First-principles data

[r2SCAN] BaSrMg2Si2 [P4mm, #99]: density of states within about 0.4 eV of the Fermi energy = 0.098 states/eV per atom
[r2SCAN] MgCdTe2 [P4/mmm]: density of states within about 0.4 eV of the Fermi energy = 0.295 states/eV per atom
[HSE12+SOC] TaPd [P4/nmm, #129]: density of states within about 0.4 eV of the Fermi energy = 0.350 states/eV per atom
[LDA] YAuCd [P4/mmm, #123]: density of states within about 0.4 eV of the Fermi energy = 0.473 states/eV per atom